First-principles data

Task: estimate the rev-vdW-DF2 result for the reaction B2* → 2 B* on Al-terminated γ-TiAl(110) (remark: the saddle has no imaginary mode on a rigid slab; the barrier may be too low, as DFT didn't follow the whole path).
Answer: B···B distance in the TS, breaking bond 3.53 Å, Bader charge on the adsorbate in the transition state (net) -3.90 e and ΔE_ZPE‡ for the forward reaction -0.04 eV

Q: What does rev-vdW-DF2 give for surface decomposition of BBB* to B2* + B* on the Si termination of CoSi2(111) (remark: the saddle has no imaginary mode on a rigid slab; the surface itself rearranges; a lower path, on which other bonds change too, may exist)?
A: The B···B distance in the TS, breaking bond is 2.20 Å, the Bader charge on the adsorbate in the transition state (net) is -2.42 e and the ΔE_ZPE‡ for the forward reaction is 0.00 eV.

Q: What does rev-vdW-DF2 give for B-B bond scission in adsorbed B2 to give 2 B* on Ir(211) (remark: the saddle has no imaginary mode on a rigid slab; the barrier may be too low, as DFT didn't follow the whole path)?
A: The B···B distance in the TS, breaking bond is 2.10 Å, the Bader charge on the adsorbate in the transition state (net) is 0.50 e and the ΔE_ZPE‡ for the forward reaction is -0.04 eV.

Q: What does rev-vdW-DF2 give for the reaction cyclo[BBB]* → BBB* on Rh(211) (remark: the saddle has no imaginary mode on a rigid slab; the barrier may be too low, as DFT didn't follow the whole path)?
A: The B···B distance in the TS, breaking bond is 2.38 Å, the Bader charge on the adsorbate in the transition state (net) is 0.37 e and the ΔE_ZPE‡ for the forward reaction is -0.03 eV.